Simulation summary

* clean m-HfO2(-111), surface Hf atom (bonded to 6 O, and to I of the adsorbate; 1.3 Å below the adsorbate-free surface's top heavy atom; one of 4 alike) beside reacted SiI4 (split into I3Si (on Hf and O) and I (on Hf)), θ = 0.76 nm⁻²: HSE06 ΔSCF on r²SCAN+rVV10 geometries (remark: its lab check passed, but had no case like this; its calibration, in a metal, may not carry over; other products may be lower; less sure for a transition metal in a compound) Hf 4f7/2 binding energy (referenced to the vacuum level of the adsorbate-free surface, calibrated to one measured line) 21.48 eV
* bare (0001) surface of β-Si3N4 in a reconstructed form, one impact of a neutral 25 eV H atom, incident along the normal, aimed at a point 0.1 Å from the highest Si atom, on a line that passes 0.10 Å from Si 0.6 Å below the top and 1.66 Å from N at the top, slab at 0 K, at the moment of the greatest force on the projectile: r²SCAN molecular dynamics (remark: the pseudopotentials make the closest collision's repulsion too low; one trajectory, not a mean) separation between the projectile and its nearest Si neighbour 0.69 Å, depth z of the projectile (z = 0 at the topmost host atom, z > 0 below) -0.05 Å, projectile's kinetic energy 0.62 eV
* HI* → H* + I* on CH2CHCHCH2-precovered Ru(0001) (2.0 CH2CHCHCH2/nm²), surface cell area 1.02 nm²: harmonic transition-state theory on RPBE//rev-vdW-DF2 (remark: any barrier to entering the layer is left out) log10 γ (reaction probability per gas-phase collision with the surface, no blocking by the layer, 300 °C) -5.3
* α-cristobalite SiO2(101) surface with 4.9 single silanol groups per nm², band of the Hf-O stretch of OH bonded to Hf (mixed with the bend of OH bonded to Hf; one mode per cell) at the reacting site before the step O-HfCl(OH)2* + H2O → O-Hf(OH)3* + HCl (earlier: HfCl4 binds at O-H and loses Cl as HCl, then H2O replaces the grafted group's Cl with OH, releasing HCl (twice)), cell area 1.6 nm²: r²SCAN+rVV10 (remark: such values missed their lab check in r2SCAN+rVV10) vibrational frequency in the harmonic approximation 637 1/cm
* amorphous In-Ga-Zn oxide (In:Ga:Zn = 3:2:1), O atom (bonded to 3 In and 1 Ga at 1.86 to 2.32 Å), defect-free, quenched sample 6: r²SCAN (remark: such values missed their lab check; a learned potential made the glass) oxygen-17 quadrupolar coupling C_Q -3.59 MHz, asymmetry parameter η of the electric field gradient tensor 0.32
* bare GaN(10-10), surface N atom (bonded to 4 Ga; 0.1 Å below the adsorbate-free surface's top heavy atom) beside reacted NF3 (split into N2 (with N from the slab, on Ga) and 3 × F (on Ga)), coverage 1.01 per nm²: HSE06 ΔSCF on r²SCAN+rVV10 geometries (remark: its lab check passed, but had no case like this; other products may be lower) N 1s binding energy (referenced to the vacuum level of the adsorbate-free surface, calibrated to one measured line) 401.47 eV, N 1s CLS relative to the substrate component -0.32 eV
* an extra Cl atom in amorphous Ir45Ta55, in one cell, at the highest saddle of the easiest endless path, with nearby atoms Ta 2.33, Ta 2.36, Ta 2.38, Ta 2.46, Ir 2.51 Å away, without zero-point energy: RPBE on rescaled r²SCAN geometries (remark: not checked against measurements; the glass itself settled at a site, which makes this unsure; a most stable site has a host atom moved to another place, and a lower one may have been missed; an unconverged hop may be higher; for H in metallic glasses such barriers are mostly above the measured ones; a learned potential made the glass) diffusion energy barrier 3.12 eV
* SiCl2CH3* → SiClCH3* + Cl* on the Ni/Si-terminated NiSi(010) surface (lattice parameters b < a < c): optB88-vdW//rev-vdW-DF2 (remark: the same calculation in rev-vdW-DF2 missed its lab check) transition-state energy relative to the adsorbed reactant 0.37 eV
* 3C-SiC (F-43m), Cl on C's site, charge +2, 1 unpaired electron, no free-carrier scattering, 1e20 defects/cm³, 300 K, relaxation-time approximation: HSE06 (partly with r²SCAN force constants) + T-matrix and Boltzmann transport (remark: the same calculation in r2SCAN missed its lab check on dopants that give free carriers; the defect's scattering is probably a little low; leaves out scattering by the defect's spin or reorientation; may not be converged in the phonon mesh; from a small supercell, whose images affect the defect strongly) phonon frequency at 50% thermal conductivity accumulation 2.4 THz, MFP at the 50% point of the phonon thermal conductivity accumulation function 2200 nm
* clean monoclinic ZrO2(001), ordered monolayer of the sulfonic acid C6H6O3S (R-SO3H → RSO3* + H*, R = phenyl, H* on a surface anion), grafting density 2.48 molecules/nm², 2 per simulation cell: optB88-vdW on rev-vdW-DF2 geometries (remark: this kind of calculation missed its lab check; such changes were mostly too negative; the surface may rebuild to a lower form; includes a rearrangement of the surface) work function change upon coating (vacuum level shift, no band bending) -0.96 eV
* wurtzite AlN (P63mc), Li on Al's site next to Sc on Al's site, charge 0, spin 1, about Cs symmetry: r²SCAN on HSE06 geometries summed spin population Σρ(Al) 0.00 electrons, summed spin population Σρ(Li) 0.06 electrons, summed spin population Σρ(N) 1.93 electrons, summed spin population Σρ(Sc) 0.01 electrons
* rutile (titanium dioxide), Ni substitutional on Ti (Ni_{Ti}), charge -1, spin 1/2, about C2h symmetry, nucleus: Ti with 6 O at 1.86 to 2.01 Å, 3.53 Å from the atom with the most spin, mean of 4 alike: HSE06 (remark: hardly checked against measurements for such a metal) ⁴⁷Ti principal hyperfine coupling constant (smallest in magnitude) -0.17 MHz, principal value of A(⁴⁷Ti) with the second-largest magnitude 0.39 MHz, largest-magnitude principal value of the ⁴⁷Ti hyperfine tensor 0.97 MHz, core contribution to A_iso(⁴⁷Ti) 0.59 MHz
* antimonselite (antimony selenide), Mo interstitial defect (Mo_{i}): r²SCAN+rVV10 with HSE06 band edges (remark: a lower state may be missing; less sure for a partly filled d or f shell; a charge may not be stable) transition level (3−/4−) above Ev 1.23 eV, transition level (3−/4−) below Ec 0.18 eV
* N2H4(ads) → 2 NH2(ads) on Ir(111) with 7.8 preadsorbed Cl atoms per nm², surface cell area 1.03 nm²: harmonic transition-state theory on optB88-vdW//rev-vdW-DF2 (remark: the same calculation in rev-vdW-DF2 missed its lab check on clean surfaces' barriers; the layer rearranges into a higher form than its reference, and a lower one may exist; the search may have missed a lower arrangement of the layer; the saddle is mainly another motion than the bond's breaking) log₁₀ of the forward rate constant kf (s⁻¹) at 200 °C 4.3, log₁₀ of the forward rate constant kf (s⁻¹) at 300 °C 6.1, log₁₀ of the forward rate constant kf (s⁻¹) at 400 °C 7.4, log10 of the reverse rate coefficient in s⁻¹ per surface site at 300 °C, for unit coverages of the reacting species 8.8
* non-crystalline In-Ga oxide of metal composition In:Ga = 1:2, O atom (bonded to 1 In and 2 Ga; 2.44 Å from the defect) at an O vacancy (charge 0; the missing O was bonded to 3 Ga; nearest metals Ga at 1.5 Å, In at 2.2 Å, Ga at 2.8 Å, Ga at 2.9 Å and Ga at 3.4 Å): HSE06 on r²SCAN geometries (remark: such values missed their lab check; a learned potential made the glass) oxygen-17 quadrupolar coupling C_Q -6.06 MHz
* non-crystalline Ga-Zn oxide of metal composition Ga:Zn = 1:5, O atom (bonded to 4 Zn; 3.71 Å from the defect) at an O vacancy holding two H (charge +2; as one H on metal and a hydroxyl; the missing O was bonded to 1 Ga and 3 Zn; nearest metals Ga at 1.7 Å, Zn at 2.1 Å, Zn at 2.1 Å, Zn at 2.3 Å and Zn at 3.4 Å): HSE06 on r²SCAN geometries (remark: such values missed their lab check; a learned potential made the glass; the sign means little, as η is near 1) oxygen-17 quadrupolar coupling C_Q -2.05 MHz
* the reaction CH2C* → CHC* + H* on Rh(100): harmonic transition-state theory on RPBE//rev-vdW-DF2 log₁₀ of the forward rate constant kf (s⁻¹) at 200 °C 8.2, log₁₀ of the forward rate constant kf (s⁻¹) at 300 °C 9.1, log₁₀ of the forward rate constant kf (s⁻¹) at 400 °C 9.7, log10 of the reverse rate coefficient in s⁻¹ per surface site at 300 °C, for unit coverages of the reacting species 7.4
* bare Ta(110) substrate, ordered monolayer of the thiol C12H10S (R-SH → RS* + ½ H2, R = biphenyl-4-yl), grafting density 3.72 molecules/nm², 2 per simulation cell: r²SCAN+rVV10 on rev-vdW-DF2 geometries (remark: this kind of calculation missed its lab check; such changes were mostly too negative; a packing with broken molecules is lower, so the layer may not last) work function shift relative to the uncoated surface -1.87 eV
* F diffusion along the coincidence interface of Mo(110) with Si-terminated 3C-SiC(111), matched at 6:5 surface cells, rotated by 19.5°, SiC strained by 2.3% and 0.2%: PBEsol (remark: the same calculation in r2SCAN missed its lab check; an idealized interface) F_i migration barrier, [-111] direction 1.21 eV, F_i migration barrier, [1-12] direction 1.75 eV
* non-crystalline Ga-Zn oxide of metal composition Ga:Zn = 2:1, Ga atom (bonded to 4 O; to 5 O without the defect; 1.85 Å from the defect) at an O vacancy (charge 0; the missing O was bonded to 2 Ga and 2 Zn; nearest metals Zn at 1.6 Å, Zn at 1.6 Å, Ga at 1.9 Å, Ga at 2.5 Å and Ga at 3.5 Å): r²SCAN (remark: such values missed their lab check; a learned potential made the glass) ⁷¹Ga QCC (C_Q) -27.7 MHz, asymmetry parameter η of the electric field gradient tensor 0.70
* the gas-phase ion-pair formation e⁻ + VCl3(NCO) → VCl2(NCO)⁺ + Cl⁻ + e⁻: CCSD(T)//ωB97X-D3(BJ) (remark: not checked against measurements; some of this molecule's thresholds have a large triples correction) thermochemical reaction threshold ΔE(0 K) 8.48 eV
* Ti(N(CH3)2)2Cl2 adsorbed on Si-terminated C54-TiSi2(111) precovered with 5.1 I per nm², surface cell area 1.36 nm²: rev-vdW-DF2 (remark: this method missed its lab check on clean surfaces; it binds differently on the clean surface) change in E_ads with respect to the pristine surface (positive = less strongly bound) 1.11 eV
* H interstitial in amorphous In-W-O (In:W = 14:1), N = 156 atoms, sample 6: HSE06 + transition-state theory with r²SCAN prefactors (remark: a learned potential made the glass; the activation energy is too high, to judge by measurements on In-Ga-Zn oxides) Ea(D) of the defect (q = +1, 100–400 °C) 1.43 eV, log10 of the pre-exponential factor of the diffusion coefficient in cm²/s, q = +1, from 100 to 400 °C -1.6
* gaseous WF5(NiPr2), name: (diisopropylamido)pentafluorotungsten: ωB97M-V//ωB97X-D3(BJ) (remark: not checked against measurements; the ion is at best metastable) adiabatic ionisation potential (AIP) 8.87 eV
* diamond cubic silicon (Fd-3m, no. 227), Pt–S complex (Pt_{Si}–S_{Si}), charge -1, spin 1/2, about Cs symmetry, nucleus: Si with 3 Si at 2.34 to 2.52 Å, 1 S at 2.66 Å and 1 Pt at 2.79 Å, 2.79 Å from the atom with the most spin: HSE06 (remark: this charge is never the stable one; the isotropic part lacks core polarization) ²⁹Si A-tensor principal component of least magnitude 17.1 MHz, median-magnitude eigenvalue of A(²⁹Si) 17.1 MHz, silicon-29 hyperfine interaction along the principal axis of strongest coupling 18.6 MHz
* a-InGaZnO (In:Ga:Zn = 1:4:1), O atom (neighbours Ga at 1.80 Å (which has 4 O), Zn at 1.91 Å (4 O), In at 2.39 Å (5 O)), sample 8, generated by quenching, no defect introduced, smeared by 1 eV, energy axis anchored to the peak position measured for ZnO: r²SCAN with half a core hole (remark: such values missed their lab check; a learned potential made the glass) O K-edge absorption threshold (taken at a cross-section of 0.25 Mb) 531.75 eV, spectral centroid Ec of the oxygen K-edge absorption in the range 528 to 548 eV 538.74 eV, O K-edge NEXAFS peak position (1st of 4) 533.3 eV, hν at the 2nd of 4 O K-edge absorption maxima 536.1 eV, O K-edge XAS peak energy E_peak (3rd of 4) 537.9 eV, E_peak (O K-edge XAS, peak 4 of 4) 542.5 eV
* O interstitial near the SiO2–Si(001) interface, 0.4 Å from interface 1 into the Si, q = +2: bonded to 2 Si, q = -2: bonded to 2 Si: TASK (remark: one site in one model; one charge is only metastable; includes a wider rearrangement of the stack; the defect moves or rebonds away from this site; its depth differs with its charge; the same calculation in HSE06 missed its lab check) E(+2/+1) − EV, with EV of Si -0.49 eV, E(+2/0) − EV, with EV of Si -1.73 eV, E(+1/0) − EV, with EV of Si -2.97 eV
* amorphous Ga-Zn oxide (Ga:Zn = 1:1), Ga atom (bonded to 4 O; 3.53 Å from the defect) at an O vacancy holding one H (charge +1; as H on metal; the missing O was bonded to 2 Ga and 1 Zn; nearest metals Ga at 1.8 Å, Zn at 2.0 Å, Ga at 3.1 Å, Ga at 3.5 Å and Zn at 3.6 Å): HSE06 on r²SCAN geometries (remark: such values missed their lab check; a learned potential made the glass; the sign means little, as η is near 1) ⁷¹Ga QCC (C_Q) -8.1 MHz
* hexagonal lanthanum oxide, Sc substitutional on La (Sc_{La}), charge +1, spin 1/2, about Cs symmetry, nucleus: O with 1 Sc at 2.01 Å and 3 La at 2.45 to 2.62 Å, 3.01 Å from the atom with the most spin, mean of 2 alike: HSE06 integrated p spin density inside the atomic PAW sphere 0.040 electrons
* an O vacancy with added NH near the interface of amorphous Al2O3 on amorphous InGaZnO4, 0.2 Å into the amorphous InGaZnO4 from interface 1: HISS (remark: one site in one model; a lower structure may be missing; the passivant doesn't stay bonded at the defect; includes a wider rearrangement of the stack; an unsure charge correction; not checked against measurements) NH binding energy Eb (free-radical reference, EF at the a-InGaZnO4 VBM, positive = bound) 10.81 eV, energy released on attaching a gas-phase NH radical with EF midway between the VBM and CBM of amorphous InGaZnO4 3.75 eV